Simulation summary

(10-10)-oriented Mg2CdZn3O6 surface in P31m, 5.0 Å slab by LDA → calculated E_g 1.93 eV
InAlO3 in R3c by LDA (remark: without LO-TO splitting) → top zone-centre optical mode 695 cm^-1